Simulation summary

Task: estimate the HSE06 (partly with r²SCAN force constants) + T-matrix and Boltzmann transport result for a Na atom occupying a Hf lattice site in monoclinic HfO2 (charge -3, no free-carrier scattering, 1e20 defects/cm³, averaged over directions) (remark: the same calculation in r2SCAN missed its lab check on dopants that give free carriers; the defect's scattering is probably a little low; the host's anharmonic force constants fit less well than usual).
Answer: suppression of the phonon thermal conductivity at 300 K 20 % and 300 K thermal resistivity rise due to defects 20 m K/kW

Task: estimate the r²SCAN + T-matrix and Boltzmann transport result for a P atom occupying a Si lattice site in 3C-SiC (charge +1, no free-carrier scattering, 1e20 defects/cm³) (remark: this method missed its lab check on dopants that give free carriers; the defect's scattering is probably a little low).
Answer: suppression of the phonon thermal conductivity at 300 K 4.5 % and 300 K thermal resistivity rise due to defects 0.093 m K/kW